1. alpha-Al2O3 [R-3c], Bi on Al's site, net spin 1 μB at charge +1 and 0 μB at charge 0: HISS (remark: this method missed its lab check) (+1/0) charge transition level above the VBM 3.33 eV, (+1/0) charge transition level below the CBM 6.11 eV
2. 4H-silicon carbide, complex of antisite C on the Si sublattice and Cl at the C position (C_Si–Cl_C), on the hexagonal site of C and the quasi-cubic site of Si, net spin 1 μB at charge +2 and 0 μB at charge +1, in a metastable form at charge +2: HISS (remark: this method missed its lab check) (+2/+1) charge transition level above the VBM 2.41 eV, (+2/+1) charge transition level below the CBM 1.27 eV
3. diamond cubic silicon, complex of a substitutional As impurity and the Si self-interstitial (As_Si–Siᵢ), net spin 1 μB at charge +2 and 0 μB at charge +1, in a metastable form at charge +1: DD-r2SCAN (remark: one charge is never the lowest (negative U); it has rearranged away from the named sites; the pair isn't bound at some charges) (+2/+1) charge transition level above the VBM 0.35 eV, (+2/+1) charge transition level below the CBM 0.80 eV
4. zincite (zinc oxide), Co at the Zn position (Co_Zn), net spin 4 μB at charge +1 and 3 μB at charge 0: DD-r2SCAN (+1/0) charge transition level above the VBM 1.44 eV, (+1/0) charge transition level below the CBM 1.91 eV
5. HZO [P-1], Sc at the Hf position (Sc_Hf), an ordered alloy: DD-RSH-CAM (remark: less sure for a partly filled d or f shell; this method missed its lab check) (+1/−1) charge transition level above the VBM 1.67 eV, (+1/−1) charge transition level below the CBM 4.85 eV
6. ZrO2 [Pca21], Li on Zr's site: DD-RSH-CAM (+2/+1) charge transition level above the VBM 1.66 eV, (+2/+1) charge transition level below the CBM 4.82 eV, (+1/−1) charge transition level above the VBM 1.97 eV, (+1/−1) charge transition level below the CBM 4.51 eV
7. InGaZnO4 [P2/m], Sn on Ga's site next to Zn on Ga's site, with its cations ordered, net spin 1 μB at charge +1 and 0 μB at charge 0: DFT-HSE06 (+1/0) charge transition level above the VBM 0.20 eV, (+1/0) charge transition level below the CBM 2.82 eV
8. zinc-blende GaP [F-43m], Mn on Ga's site, net spin 4 μB at charge 0 and 5 μB at charge -1: DFT-r2SCAN (remark: this method missed its lab check) (0/−1) charge transition level above the VBM 0.28 eV, (0/−1) charge transition level below the CBM 1.56 eV [measured: GaP (F-43m): defect level above the valence band 400 meV (for Mn, acceptor, Ga site), defect level above the valence band 400 meV (for Mn, acceptor, Mn3+ (d4))]
9. excess Ca atom in non-crystalline Zn₂SiO₄, mean over cells' lowest sites: r2SCAN+rVV10 on r2SCAN geometries (remark: not checked against measurements; a learned potential made the glass; charge or spin leaves the guest in some cells; a charge between them is left out, as it didn't stay on the guest) (+2/0) charge transition level above the VBM 2.57 eV
10. sphalerite-type cadmium telluride, tellurium divacancy (V_Te–V_Te), in its lowest form at each charge: DD-r2SCAN (remark: not checked against measurements) (+2/0) charge transition level above the VBM 1.13 eV, linear pressure coefficient of ε(+2/0) − E_VBM -186 meV/GPa, pressure dependence of the (+2/0) level depth below EC, d(EC − ET)/dP 270 meV/GPa
11. rhombohedral yttrium oxyfluoride [R-3m], C at the Y position (C_Y): DFT-HSE06 (remark: an unsure finite-size correction; the carriers may be the host's own; a charge may not be stable; the host's gap may be too narrow; this method missed its lab check) (−4/−5) charge transition level above the VBM 6.32 eV, (−4/−5) charge transition level below the CBM 0.32 eV
12. α-gallium nitride, complex of Al at the Ga position and a Ga vacancy (Al_Ga–V_Ga), net spin 1 μB at charge -2 and 0 μB at charge -3: DFT-HSE06 (−2/−3) charge transition level above the VBM 2.20 eV, (−2/−3) charge transition level below the CBM 1.01 eV
13. β-Ga2O3 [C2/m], S on O's site next to interstitial H, on the O site with 3 Ga neighbours at a mean 1.91 Å, net spin 1 μB at charge +2 and 0 μB at charge +1: HISS (remark: one charge is never the lowest (negative U); the pair isn't bound at some charges; this method missed its lab check) (+2/+1) charge transition level above the VBM 1.31 eV, (+2/+1) charge transition level below the CBM 4.09 eV
14. ZrSiO4 [I41/amd], La on Zr's site next to N on O's site, in its lowest form at each charge: DD-r2SCAN (remark: the spin is unsure; the pair may not be bound; not checked against measurements) (0/−1) charge transition level above the VBM 2.77 eV, linear pressure coefficient of ε(0/-1) − E_VBM -1 meV/GPa, pressure dependence of the (0/-1) level depth below EC, d(EC − ET)/dP 28 meV/GPa
15. cristobalite-like germanium diselenide [I-42d], Ir at the Ge position (Ir_Ge): DD-RSH-CAM (remark: spin-orbit coupling matters here, and is left out; less sure for a partly filled d or f shell; the carriers may be the host's own) (−1/−3) charge transition level above the VBM 2.24 eV, (−1/−3) charge transition level below the CBM 0.61 eV
16. C-type lanthana, Nb at the La position (Nb_La), on the 24d site with 6 O neighbours at a mean 2.45 Å: DD-RSH-CAM (remark: less sure for a partly filled d or f shell; r2SCAN misplaces the host's 4f levels; a charge may not be stable; the host's gap may be too wide) (+2/+1) charge transition level above the VBM 4.81 eV, (+2/+1) charge transition level below the CBM 1.41 eV, (+1/0) charge transition level above the VBM 4.94 eV, (+1/0) charge transition level below the CBM 1.28 eV